First-principles data

Within DFT (PBE), Sn2Ti9B2S6 (space group P-6m2, hexagonal) is found to have a density ρ of 5.19 g/cm³, a ΔE vs. competing phases of 23 meV/atom, an energy of cohesion of 5.62 eV atom⁻¹ and a density of states at the Fermi level of 0.32 per eV per atom.

IrYBa2O6 (space group Fm-3m, cubic) was studied in DFT (r2SCAN), where its density ρ equals 7.42 g/cm³, its energy of cohesion equals 5.87 eV atom⁻¹ and its density of states at the Fermi level equals 0.301 per eV per atom.

K35F39 (space group P2/m, monoclinic) was studied in r²SCAN+rVV10, where its E_f equals -2.80 eV atom⁻¹.

Ca2HfO4 (space group P21/c) (gap: HSE06, wavelength: 589, thickness: 500) was studied in r²SCAN+rVV10 with independent particles and HSE06's gap, at long wavelengths, where its index of refraction n(λ → ∞) at the independent-particle level equals 1.88 and its static birefringence Δn (IPA) equals 0.034.

O3-NaCrO2 (space group R-3m) was studied in hybrid DFT (HSE06), where its theoretical energy gap equals 4.91 eV.

ThFe8Be4 (space group I4/mmm) was studied in DFT (r2SCAN), where its E_f equals -0.04 eV atom⁻¹.

Li4MnOBr4 (space group P3m1) was studied in DFT (r2SCAN), where its magnetic moment per atom equals 0.00 Bohr magnetons per atom.

Within r²SCAN+rVV10, Y2C (space group Fd-3m, cubic) is found to have a magnetic moment per atom of 0.16 Bohr magnetons per atom.

Within r²SCAN+rVV10, TlCu(SO4)(OH) (space group P21/m) is found to have a maximum local moment m_max of 0.70 μB, a saturation magnetization of 0.00 T and an energy of the lowest non-ferromagnetic order relative to the ferromagnetic state of -1 meV per magnetic atom.

Zn4CuAs3 (space group Cm, monoclinic) was studied in r²SCAN+rVV10, where its V/N equals 18.5 Å³/atom.

Gd2Ir3Si5 (space group Ibam) was studied in DFT (r2SCAN), where its E_f equals -1.03 eV atom⁻¹.

V2ScRb3O8 (space group P-3m1, trigonal) was studied in r²SCAN+rVV10, where its E_f equals -2.81 eV atom⁻¹.

NaCdCl3 (space group R-3) was studied in G0W0 with the Bethe-Salpeter equation (from r²SCAN), where its theoretical G0W0+BSE optical gap equals 5.71 eV, its lowest direct excitonic transition energy from G₀W₀ and the Bethe–Salpeter equation equals 5.79 eV and its theoretical excitonic binding energy entering the optical bandgap equals 0.87 eV.

Mn2NaAsS (space group P4mm, tetragonal) (element: Mn) was studied in r²SCAN+U (U by linear response), where its r2SCAN+U band gap (on-site term only, from r2SCAN linear response) equals 1.83 eV.

Rb3LaBr6 (space group R3) was studied in r²SCAN0, where its magnetic moment per atom equals 0.00 Bohr magnetons per atom.

Within DFT (PBE), TaMnSr2O6 (space group I4/m, tetragonal) is found to have a theoretical direct gap Eg^dir of 0.58 eV.

Within DFT (PBE), NiCO3 (space group R-3c, rhombohedral) is found to have a density ρ of 4.27 g/cm³, a ΔE vs. competing phases of 39 meV/atom and an energy of cohesion of 5.50 eV atom⁻¹. Experiment gives NiCO3 (R-3c) a density of 4.39 g/cm³ (calcite type).

Within r²SCAN+rVV10, SrCsBrCl2 (space group P4_2/mcm, tetragonal) is found to have an E_f of -2.54 eV atom⁻¹.

Within DFT (PBE), Ga3Nb2Hf3 (space group P6_3/mcm, hexagonal) is found to have a magnetic moment per atom of 0.00 Bohr magnetons per atom.

Within r²SCAN+U+rVV10, NbMnBr6 (space group P-31m, trigonal) (remark: the magnetic order is undecided) is found to have a magnetic moment per atom of 0.50 Bohr magnetons per atom.

Pd2Nb (space group Immm, orthorhombic) was studied in DFT (r2SCAN), where its E_f equals -0.44 eV atom⁻¹.

Within DFT (r2SCAN), RhCoO2 (space group R-3m, rhombohedral) is found to have a density ρ of 8.12 g/cm³, a ΔE vs. competing phases of 5 meV/atom, an energy of cohesion of 5.00 eV atom⁻¹ and a density of states at the Fermi level of 0.54 per eV per atom.

Be4ZnO5 (space group Cmc2_1, orthorhombic) was studied in DFT (r2SCAN), where its compression modulus equals 206 GPa.

Within DFT (r2SCAN), Na4Pd9Sn3 (space group Pm-3m) is found to have an E_f of -0.32 eV atom⁻¹.

Within DFT (r2SCAN), cubic pyrochlore Nb2Ca2O7 is found to have a theoretical direct gap Eg^dir of 1.98 eV.

B2 AuLi was studied in DFT (r2SCAN), where its V/N equals 14.8 Å³/atom.

Within DFT (r2SCAN), MgP2H4 (space group I-4m2, tetragonal) is found to have a magnetic moment per atom of 0.00 Bohr magnetons per atom.

Within diffusion Monte Carlo on cohesion (with LDA's fixed nodes, against r²SCAN), Be2BaN2 (space group I4/mcm, tetragonal) is found to have a DMC correction to the cohesive energy of -0.20 eV atom⁻¹.

TaUN2 (space group Pnma, orthorhombic) was studied in DFT (r2SCAN), where its V/N equals 12.7 Å³/atom.

Within r²SCAN+rVV10, MgBa2Cl6 (space group P2_1/c, monoclinic) is found to have a density ρ of 3.44 g/cm³, a ΔE vs. competing phases of 6 meV/atom and an energy of cohesion of 4.33 eV atom⁻¹.

Within DFT (r2SCAN), AlPt3Mg2 (space group P4/mmm, tetragonal) is found to have an E_f of -0.99 eV atom⁻¹.

Within r²SCAN+U+V (U and V by linear response), MoBr2Cl (space group Fddd, orthorhombic) (element: Mo) is found to have a largest atomic magnetic moment from r²SCAN+U+V of 2.21 μB.